clean Si(100) with a buckled-dimer p(2×2) reconstruction, reaction AlCl3 → AlCl2* + Cl* (dissociative adsorption), 1.18 nm² supercell; r2SCAN+rVV10; zero-point correction to the adsorption energy before reaction: 0.04 eV; zero-point correction to the reaction energy (from the separated reactants to the product): 0.03 eV
bare GaN(10-10), etch step CCl4(g) → CCl3 (on 2 Ga) + Cl (on 1 Ga), where the CCl3 is held only through its Cl, with no bond from its C to the surface (CCl4 breaking its C-Cl bond), 0.99 nm² cell; r2SCAN+rVV10; zero-point correction to the adsorption energy before reaction: 0.02 eV
a-SiO2 slab carrying 1.4 free OH per nm² of surface, etch step (*O)3Si(OH) + HF(g) → (*O)3SiF + H2O(g) (HF replacing OH), reacting Si initially has O nearest neighbors at 1.62, 1.64, 1.64 and 1.66 Å and loses its bond to the one at 1.62 Å, 1.45 nm² cell; r2SCAN+rVV10 (remark: one patch of a glass that a learned potential made; one site of one small amorphous model; the surface is metastable, as it has a lower form); zero-point correction to the adsorption energy before reaction: 0.08 eV
otherwise adsorbate-free InP(110) surface, reaction AsH2C(CH3)3(g) + Cl* → AsHC(CH3)3* + HCl(g) (exchange with a surface group; the molecule's H atom bonds to the surface group's Cl atom, and the rest of the molecule stays on the surface) at a surface In atom, H adsorbed on a neighbouring P atom, 1.47 nm² slab cell; r2SCAN+rVV10; zero-point correction to the adsorption energy before reaction: 0.01 eV; zero-point correction to the reaction energy (from the separated reactants to the separated products): -0.06 eV